Simulation summary

| Crystal | Space group | Functional | Remark | 51 component of the linear electro-optic tensor r [pm/V] | 63 component of the linear electro-optic tensor r [pm/V] | 13 component of the linear electro-optic tensor r [pm/V] | 41 component of the linear electro-optic tensor r [pm/V] |
|---|---|---|---|---|---|---|---|
| tetragonal Be2GeSiN4 | No. 82 | DFT-r2SCAN | signs depend on the cell's orientation | 0.10 | 0.09 | 0.05 | 0.00 |